Calculated properties

| crystal | space group | system | theory | computed largest energy gap near the Fermi level [eV] | computed energy separation between the highest filled and lowest empty states [eV] |
|---|---|---|---|---|---|
| HfZrTi2O8 | C222 | neutral Ti vacancy, 36-atom cell | WC | 1.554 | 0.904 |